First-principles data

IGZO in R3m, no. 160, Pb replacing In (PbIn), 1-in-4 replacement by DFT (r2SCAN) (remark: doubtful: the k-mesh, or the interpolation on it, may be too coarse) → total spin moment per cell 0.125 μB, maximum local spin moment 0.026 μB
CdHgS$_2$ in R3m, no. 160, Al replacing Hg (AlHg), 1-in-7 replacement by MACE-MPA-0 (machine-learned potential) → energy of substitution -2.04 eV